Computed values

YNbO4 (P21), (100) surface, 5.1 Å film | DFT-PBEsol | specific surface energy: 1.00 J/m2
PdSi<sub>2</sub>Ti(010) surface (P2<sub>1</sub>/m), 7.0-Å-thick slab | PBE+rVV10L (remark: doubtful: it includes the strain energy of another functional's geometry) | specific surface energy: 1.60 J/m2
CdSe(110) surface (Fm-3m), 6.0-Å-thick slab | DFT-PBEsol | specific surface energy: 0.68 J/m2
orthorhombic Co<sub>2</sub>P(001) surface, 13.1-Å-thick slab | DFT-PBE (remark: doubtful: it includes the strain energy of another functional's geometry) | specific surface energy: 1.94 J/m2